DFT results

We ran GGA-PBEsol on aluminum monoxycarbide [No. 166] (remark: without LO-TO splitting) and found that its ω_max(Γ) is 759 1/cm.
We ran r²SCAN+rVV10 on SrSnN [No. 129] and found that its density of states within about 0.2 eV of the Fermi energy is 0.181 states/eV per atom.
When IrGa₂ [No. 189] is calculated with HSE, the calculated band gap is 0.00 eV.
We ran BEEF-vdW on tin ditelluride [No. 164] and found that its density of states within about 0.2 eV of the Fermi energy is 0.632 states/eV per atom and its Fermi velocity averaged over the Fermi surface is 8.082 10⁵ m/s.
When Hf₂SnSSe₅ [No. 156] is calculated with HSE06+D3(BJ), the calculated smallest direct gap is 1.697 eV and the mh* (harmonic average over directions) is 0.290 m₀.
When Zn₂ScAl₃O₈ [No. 166] is calculated with MACE-MPA-0 (machine-learned potential), the modulus of rigidity (Hill average) is 86.15 GPa, the isotropic Young's modulus in the Voigt–Reuss–Hill (VRH) scheme is 222.9 GPa, the elastic stiffness constant C11 is 300.6 GPa, the elastic stiffness constant C12 is 114.3 GPa, the elastic stiffness constant C13 is 105.9 GPa and the elastic stiffness constant C33 is 370.0 GPa.
When MgBe2ZnS4 [P-42m] is calculated with r²SCAN, the mh* (harmonic average over directions) is 0.544 m₀ and the Γ-point frequency of the computational cell's topmost phonon branch is 556.8 1/cm.
We ran HSEsol on Pt₃Cu₂Ge [No. 65] (remark: without LO-TO splitting) and found that its ω_max(Γ) is 222 1/cm.
We ran HSE on Ti₂CoAl₃ [No. 166] (at a pressure of 2 GPa) and found that its mean atomic volume is 14.3 Å^3/atom.
We ran MACE-MPA-0 (machine-learned potential) on TaSb2N3 [P4/mmm] and found that its bulk modulus is 105 GPa.
When Lu₅In [No. 123] (in the Y₅In lattice) is calculated with GGA-PBEsol (remark: without LO-TO splitting), the ω_max(Γ) is 108 1/cm.
We ran r²SCAN on BaMgO₂ [No. 152] and found that its calculated smallest direct gap is 3.881 eV.